DFT results

HSE06 predicts that Mg2Pb4Se5I in P3m1 (well-separated dopants) (remark: doubtful: it includes the strain energy of another functional's geometry) has a binding energy E_b of the defect pair (negative for attraction) of -0.473 eV.
HSE03 gives CeNiZn in P-62m a density of states within about 0.4 eV of the Fermi energy of 0.922 states/eV per atom.
PBEsol predicts that In at the Sn position in Ruddlesden–Popper Ba3Sn2O7 (1/4 substitution) has a total magnetic moment per cell of 1 Bohr magnetons and a maximum local spin moment of 0.137 Bohr magnetons.
GAM predicts that Cd substituting for Cu (site 1 of 2) in Ti2IrNiCu2Al2 in P-4m2 (1 in 8) has a density of states within about 0.4 eV of the Fermi energy of 0.559 states/eV per atom.